Computed values

Formula	Symmetry	System	Theory	Total spin magnetic moment of the cell [μB]	Maximum atom-resolved spin moment [μB]
rhombohedral ordered Cs1.5Na1.5As	R-3m	silicon substituting for arsenic, 1 of 8 replaced	DFT (LDA)	1.041	0.741